When HfAgNiCu (Pmmm) is calculated with DFT (PBEsol), the enthalpy of formation is -0.03 eV atom⁻¹.

When MgY2Cu (P4/mmm) is calculated with hybrid DFT (HSE06), the enthalpy of formation is -0.19 eV atom⁻¹.

When MgSc2Zn (P4mm) is calculated with DFT (r2SCAN), the enthalpy of formation is -0.15 eV atom⁻¹.

We ran r2SCAN+D3(BJ) on MgAl2S4 (R-3m) and found that its enthalpy of formation is -1.45 eV atom⁻¹.

We ran DFT (r2SCAN) on SnPb3SSe3 (Cm) and found that its enthalpy of formation is -0.61 eV atom⁻¹.

We ran DFT (LDA) on Au3MgB (Pm-3m) and found that its enthalpy of formation is -0.01 eV atom⁻¹.

We ran RPA@r2SCAN on RuB (ruthenium monoboride) (P63/mmc) and found that its enthalpy of formation is -0.11 eV atom⁻¹.

When SnHf2S4Se2 (P-3m1) is calculated with r2SCAN+D3(BJ)-ATM, the enthalpy of formation is -1.39 eV atom⁻¹.

When TaPtCuAl (F-43m) is calculated with DFT (PBEsol), the enthalpy of formation is -0.41 eV atom⁻¹.

We ran hybrid DFT (HSE06) on Ga2ZnPdCa (I-4m2) (remark: doubtful: it includes the strain energy of another functional's geometry) and found that its enthalpy of formation is -0.56 eV atom⁻¹.

We ran SevenNet-0 (machine-learned potential) on Mg3GeSe4 (I-42m) and found that its enthalpy of formation is -0.93 eV atom⁻¹.

We ran PBEsol+D3(BJ) on GaAl8 (I4/mmm) (remark: doubtful: it includes the strain energy of another functional's geometry) and found that its enthalpy of formation is 0.00 eV atom⁻¹.

When CdBeSe2 (Pmn21) is calculated with PET-OMat-S (machine-learned potential), the enthalpy of formation is -0.65 eV atom⁻¹.

We ran rVV10 on Cu2BaGeS3Se (P1) (remark: doubtful: it includes the strain energy of another functional's geometry) and found that its enthalpy of formation is -0.82 eV atom⁻¹.

When Ti2TaSiC4 (P3m1) is calculated with AM05, the enthalpy of formation is -0.03 eV atom⁻¹.

We ran DFT (r2SCAN) on Cu3CaSi (I4mm) and found that its enthalpy of formation is -0.22 eV atom⁻¹.

We ran WC on KSc2NbO6 (C2/m) (remark: doubtful: it includes the strain energy of another functional's geometry) and found that its enthalpy of formation is -2.97 eV atom⁻¹.

When Ca3Al2As4 (C2/c) is calculated with DFT (PBEsol), the enthalpy of formation is -0.96 eV atom⁻¹.

We ran MS-B86bl on Ag2SbGaO4 (P-3m1) and found that its enthalpy of formation is -0.72 eV atom⁻¹.

We ran PET-MAD-S 1.6 (machine-learned potential) on CaSrBa2Sb2 (P-4m2) and found that its enthalpy of formation is -1.06 eV atom⁻¹.

We ran TPSS on Pt6MoZn (P4/mmm) (remark: doubtful: it includes the strain energy of another functional's geometry) and found that its enthalpy of formation is -0.34 eV atom⁻¹.

When Ag2InAlS2Se2 (C2) is calculated with DFT (r2SCAN), the enthalpy of formation is -0.70 eV atom⁻¹.

When AlGa3P3Sb (Cm) is calculated with SevenNet-l3i5 (machine-learned potential), the enthalpy of formation is -0.37 eV atom⁻¹.

When W6TiTa (Cmmm) is calculated with r2SCAN-L (remark: doubtful: it includes the strain energy of another functional's geometry), the enthalpy of formation is -0.06 eV atom⁻¹.

We ran rev-vdW-DF2 on Al2MgTe4 (R-3m) and found that its enthalpy of formation is -0.55 eV atom⁻¹.

We ran DFT (r2SCAN) on Sn6O (P-31m) and found that its enthalpy of formation is 0.04 eV atom⁻¹.

We ran MS0 on Ba3OS2 (P-3m1) and found that its enthalpy of formation is -2.40 eV atom⁻¹.

We ran DFT (PBEsol) on RhFeF6 (R-3) and found that its enthalpy of formation is -1.82 eV atom⁻¹.

We ran DFT (PBEsol) on SnAg5 (R32) and found that its enthalpy of formation is -0.04 eV atom⁻¹.

When Ag4KCsRb2S4 (C2/m) is calculated with DFT (PBEsol), the enthalpy of formation is -0.66 eV atom⁻¹.

We ran DFT (r2SCAN) on B7N4Sb3 (I-4m2) and found that its enthalpy of formation is 0.23 eV atom⁻¹.

When Al2BN2P (Imm2) is calculated with PET-OMat-S (machine-learned potential), the enthalpy of formation is -0.85 eV atom⁻¹.